Calculated properties

## a-InGaZnO4 (cooling rate 270 K/ps), O atom (bonded to 3 In and 1 Zn; to 3 In and 2 Zn without the defect; 3.17 Å from the defect) at interstitial H (charge -1; as a hydroxyl; nearest metals Zn at 2.2 Å, Zn at 2.3 Å, In at 2.5 Å, In at 2.6 Å and In at 2.7 Å)
r2SCAN meta-GGA results
remark: not checked against measurements; a learned potential made the glass; metals trap two of the electrons, and in HSE06 such forms are almost never as stable as charge +1; includes a lasting rearrangement of the glass; without the cell's charged background, about 0.2 eV higher per unit of positive charge; with the core hole its sign may differ
O 1s binding energy shift in the initial-state approximation, relative to the O mean in the pristine film: -0.26 eV
initial-state O 1s core-level binding energy shift relative to the same atom in the defect-free structure: -0.18 eV

## hydroxylated (0001)-oriented wurtzite ZnO surface with 5.6 × 10¹⁴ bridging OH/cm², band of the O-H stretch of OH bonded to three Zn (3 modes per cell) at the reacting site before the step O-H* + MoO2Cl2 → O-MoO2Cl* + HCl, 1.1 nm² supercell
DFT (PBEsol) results
remark: not checked against measurements; the slab has an unscreened polarization field; rough, from few k-points
IR intensity per cell summed over both in-plane directions: 1.4 km/mol

## rutile tin dioxide, Cu_Sn, minimum-energy configuration at every charge state
HSEsol results
remark: the supercell may bias an open shell's anisotropy; not checked against measurements
lowest eigenvalue of the elastic dipole tensor in charge state -1, with the Fermi level at the VBM (positive for lattice expansion): -9.0 eV
median eigenvalue of P_ij for q = -1 and E_F = E_v (positive = lattice expansion): -6.3 eV
P_1 in the -1 charge state for E_F = E_v (elastic dipole principal values ordered P_1 ≥ P_2 ≥ P_3, positive for dilatation of the crystal): -5.5 eV

## bare C54-phase TiSi2(001), reaction Ru(tmm)(CO)3 → Ru(tmm)(CO)2* + CO* (Ru(tmm)(CO)3 = tricarbonyl(trimethylenemethane)ruthenium) at a full inhibitor layer of butylphosphonic acid (bound by BuPO3H2 → PC4H10O3* + H*; 3.8 per nm²), less one molecule per cell,, 1.57 nm² surface unit cell
rev-vdW-DF2//r²SCAN+rVV10 results
remark: not checked against measurements; a surface atom is drawn up, over an unknown barrier; from a constrained structure, not a true saddle; the slab has a lower form
apparent barrier (transition state vs. separated reactants): 1.22 eV
activation barrier from the adsorbed state: 1.87 eV
ΔE‡ shift of the TS level by the inhibitor (inhibited − uninhibited, best site on each): 3.48 eV

## SiF3(ads) → SiF2(ads) + F(ads) on Si-terminated Mo3Si(110)
RPBE//rev-vdW-DF2 results
activation barrier relative to the adsorbed reactant: 0.49 eV

## trisilylamine adsorbed on bare NiAl(110), coverage 1.08 per nm², intact
r²SCAN+rVV10 results
remark: at best metastable, as a reacted form is lower in r2SCAN+rVV10
smallest interatomic distance between non-bonded adsorbate H and surface Al atoms: 2.91 Å
largest-magnitude change in Si-N bond length on adsorption (signed): 0.013 Å

## dissociation of adsorbed CH3NC(CH3)(O)NCH3 into adsorbed N,N'-dimethylacetamidinate and O on Rh(111), Me-amd: N,N'-dimethylacetamidinate
RPBE//rev-vdW-DF2 results
activation barrier relative to the adsorbed reactant: 0.50 eV

## ZrO2 in the polar orthorhombic Pca2_1 structure with La replacing 3.12% and Ga replacing 3.12% of the cations, charge-balanced by vacancies on 1.56% of the O sites, no applied stress, one quasirandom Zr30LaGaO63 supercell, single-domain homogeneous reversal by way of the T phase (P4_2/nmc)
r²SCAN+rVV10 results
average relative displacement of anions and cations on polarization reversal: 0.520 Å
effective charge of an anion over its travel: -1.97 e

## activated complex in the gas-phase protolytic reaction between SiH(CH3)3 and HCl that yields SiHCl(CH3)2 and CH4, singlet reaction channel
ωB97X-D3(BJ) results
bond-breaking Si···C distance: 2.16 Å
Mayer bond index of the breaking Si···C bond: 0.59
bond-breaking H···Cl distance: 1.78 Å
Mayer bond index of the breaking H···Cl bond: 0.33
d(Si–Cl) of the forming bond: 2.74 Å
Mayer bond order (MBO) of the Si–Cl bond being formed: 0.33

## the reaction CH2CHCHCH2* + O* → CH2CHCCH2* + OH* on Ru(10-15)
optB88-vdW//rev-vdW-DF2 results
remark: the same calculation in rev-vdW-DF2 missed its lab check
activation energy E_a (reference: reactants adsorbed separately): 2.15 eV

## fourth transition state in the aqueous cleavage of the Si-N bond of Si(NH2)2F-NHSiH3 (a cluster model of silicon nitride) by water (helped by NH3), 3 further explicit waters, etchant at 1 mol/L, associative path; at this point: H transfer
B3LYP-D4/C-PCM results
silicon–nitrogen separation along the bond to the leaving group: 1.844 Å
unsigned wavenumber of the imaginary mode: 885 cm⁻¹

## gas-phase reaction Ni(allyl)Cp + Si2H6 → NiHCp + CH2CHCH2SiH2SiH3
transition-state theory with Eckart tunneling on r²SCAN-D4//ωB97X-D3(BJ) results
remark: not checked against measurements; part of the path wasn't followed, so the barrier may be higher; needs a change of spin, so may be far slower
common logarithm of the limiting high-pressure second-order rate constant in cm³/(molecule·s) at 100 °C via the singlet pathway: -28.4
common logarithm of the limiting high-pressure second-order rate constant in cm³/(molecule·s) at 200 °C via the singlet pathway: -25.4
common logarithm of the limiting high-pressure second-order rate constant in cm³/(molecule·s) at 300 °C via the singlet pathway: -23.5
common logarithm of the limiting high-pressure second-order rate constant in cm³/(molecule·s) at 400 °C via the singlet pathway: -22.1

## gas-to-solid reaction forming one MoSi2(s) from MoCl5(g) and 13/4 SiH2I2(g), with 5/4 SiCl4(g) and 13/2 HI(g) as by-products
rev-vdW-DF2 results
remark: this method missed its lab check, putting depositions too far uphill
reaction energy from total electronic energies: -0.75 eV
ΔG at 200 °C with each gas at 1 bar: -2.72 eV
ΔG at 300 °C with each gas at 1 bar: -3.08 eV
ΔG at 400 °C with each gas at 1 bar: -3.43 eV

## single zinc adatom on suspended monolayer HfS2 (1T polytype) without defects
HSE06+rVV10 on r²SCAN+rVV10 geometries results
remark: the same calculation in r2SCAN+rVV10 missed its lab check; may not be converged
E_TS (through-sheet penetration, free atom = 0): 3.50 eV

## tetragonal (P42/nmc) HfO2 with Zr on 50% of the cation sites, stress-free, one quasi-random Hf16Zr16O64 cell
r2SCAN meta-GGA results
remark: the same calculation in r2SCAN+rVV10 missed its lab check; functionals disagree widely
average low-frequency dielectric constant at constant strain: 78.0
lowest eigenvalue of the clamped static dielectric tensor: 17.5
intermediate principal value of the clamped static dielectric tensor: 105.5
highest principal static k value at fixed strain: 110.9

## adsorbed Mo[N(CH3)2]3 on the silicon-terminated (110) surface of Mo5Si3
rev-vdW-DF2 results
remark: this method missed its lab check
ΔE_form (ref. Mo(s), CH4(g), NH3(g), H2(g)): 4.53 eV

## monoclinic hafnium oxide, W_Hf, charge 0, spin 1, about C1 symmetry, nucleus: W with 7 O at 2.02 to 2.19 Å, part of the defect and with the most spin
DD-PBE0 on HSE06 geometries results
remark: transition-metal guests' couplings missed their lab check; the orbital term is left out, and may be large; the isotropic part lacks core polarization
axial hyperfine parameter b for ¹⁸³W (with A∥ = a + 2b): 9.81 MHz

## HfO2/SiO2 on Si(110), mean line of the regular O atoms inside the amorphous SiO2 on the channel's lower face in a stack
r²SCAN ΔSCF on HSE06 geometries results
remark: one small model of the interface; includes this model's interface dipole
shift in oxygen 1s binding energy from the average for atoms inside the amorphous SiO2 layer atop the channel: -0.11 eV

## gaseous Ti(MeCp)Br3, name: tribromo(methylcyclopentadienyl)titanium
ωB97X-D3(BJ) results
zero-point vibrational energy (ZPVE): 3.193 eV

## F loss from TeF3⁺ to give TeF2⁺ in the gas phase
ωB97M-V//ωB97X-D3(BJ) results
remark: not checked against measurements
E_diss at 0 K: 3.97 eV

## clean Si(001)-2×1, with one C atom just under the site, reaction SiH4(g) → SiH3* + H* (dissociative adsorption) at the two atoms of one dimer (bare Si and bare Si), 2.36 nm² cell
r²SCAN+rVV10 results
difference in zero-point energy between the transition state and the adsorbed state: 0.00 eV
ΔZPE of the transition state relative to the separated reactants: 0.03 eV
ΔE_ZPE of adsorption, prior to reaction: 0.03 eV
ZPE(product) − ZPE(separated reactants): 0.07 eV

## Ga5CoLu (P4/mmm), at the r2SCAN equilibrium geometry
r²SCAN with spin–orbit coupling + Boltzmann transport with a constant mean free path results
remark: not checked against measurements
Δρ_⊥/ρ_0 (orbital, averaged over three axes, Bλ = 100 T·nm): 1.4 %
Δρ_⊥/ρ_0 (orbital, averaged over three axes, Bλ = 1000 T·nm): 38 %
relative resistivity change from orbital motion in a longitudinal magnetic field, averaged over three axes at Bℓ = 100 T nm: 0.36 %
relative resistivity change from orbital motion in a longitudinal magnetic field, averaged over three axes at Bℓ = 1000 T nm: 8.9 %

## interstitial N2 in amorphous InGaZnO_x (In:Ga:Zn = 10:1:1), charge 0, as an N2 molecule, with N bonded to Zn at 2.47 Å, and N bonded to In at 2.63 Å
r2SCAN meta-GGA results
remark: a learned potential made the glass
length of the N-N bond: 1.093 Å
ω_max of the defect (harmonic, host fixed): 2393 cm⁻¹
average Bader charge of those N atoms: -0.04 e

## incoming O atom adsorbed on Mo(110) with 12.5 CO per nm² already on the surface, 1.12 nm² surface supercell
rev-vdW-DF2 results
remark: this method missed its lab check on clean surfaces
E_f (vs. H2O(g), H2(g)): -0.95 eV
ΔE_ads relative to the clean surface (positive = weaker adsorption): 0.88 eV

## F/SiO2(0001) (α-quartz, F coverage 9.7 nm⁻²), etch step (*O)2SiF2 + HF(g) → (*O)SiF3 + *OH (HF breaking the Si-O back bond), 1.44 nm² supercell
transition-state theory on RPBE//r²SCAN+rVV10 results
remark: r2SCAN+rVV10 missed its lab check on barriers
base-10 logarithm of the reaction rate in s⁻¹ per unoccupied site, starting from the gaseous reactant at 1 Torr and 25 °C: -18.4
base-10 logarithm of the reaction rate in s⁻¹ per unoccupied site, starting from the gaseous reactant at 1 Torr and 250 °C: -9.4
base-10 logarithm of the reaction rate in s⁻¹ per unoccupied site, starting from the gaseous reactant at 1 Torr and 600 °C: -4.6

## wurtzite AlN alloyed with B at 12.5% of the cation sites, stress-free, Al42B6N48 SQS supercell, one configuration
r2SCAN meta-GGA results
remark: the same calculation in r2SCAN+rVV10 missed its lab check
thickness-mode electromechanical coupling coefficient kt²: 4.1 %

## cobalt (P63/mmc), brittle cleavage along a (0001) sheet of Ge solutes occupying Co lattice sites, germanium sheet concentration 4.78/nm², equivalent to 1 in every 4 primitive planar cells, neutral supercell, split at an interlayer distance of 1.98 Å
DFT (PBEsol) results
remark: not checked against measurements
W_sep(with Ge) − W_sep(pure) per Ge atom for rigid cleavage: -1.02 eV
critical cleavage stress σ_c for rigid separation: 31.9 GPa
change in peak cohesive stress (σ_max − σ_max,pure)/σ_max,pure: -12.2 %

## polar Pca2₁ phase of ZrO2 with 12.5 cat.% Lu and 12.5 cat.% Ta, stress-free, Zr24Lu4Ta4O64 SQS supercell, one configuration
DFT-LDA results
remark: not checked against measurements
⟨ε_∞⟩: 5.50

## hydroxyl-terminated α-Al2O3(0001) at a bridging OH coverage of 15.3 nm⁻², surface Al atom (bonded to 5 O; 1.3 Å below the adsorbate-free surface's top heavy atom) beside the adsorbed product of the step OH* + CF3COOH → O2CCF3* + H2O, 0.73 nm⁻² coverage
HSE06 ΔSCF on r²SCAN+rVV10 geometries results
remark: its lab check passed, but had no case like this; the product may have lower forms
Al 2p3/2 core-level shift with respect to the substrate line: 0.42 eV

## reaction Al(acac)Cl* → AlCl* + acac* on Al-terminated θ-CuAl2(001), acac: acetylacetonate
harmonic transition-state theory on rev-vdW-DF2 results
remark: this method missed its lab check on barriers; the surface itself rearranges; DFT didn't follow the whole path
log10(k_f/s⁻¹) at 200 °C: 5.0
log10(k_f/s⁻¹) at 300 °C: 6.4
log10(k_f/s⁻¹) at 400 °C: 7.3
log10 of the reverse rate constant in s⁻¹ at 300 °C, per site at unit coverages: 11.1

## amorphous 2:1:3 indium-gallium-zinc oxide, In atom (bonded to 6 O at 2.14 to 2.32 Å), quenched, defect-free, sample ID 1
r²SCAN with semicore states results
remark: such values missed their lab check, which had only other elements; a learned potential made the glass
¹¹⁵In NMR quadrupolar coupling parameter C_Q: -179 MHz

## gaseous CuH(acac)⁺, singlet, rearranged, cation of: (acetylacetonato)hydridocopper
ωB97X-D3(BJ) results
shortest Cu–H distance: 2.795 Å
shortest Cu–O distance: 1.938 Å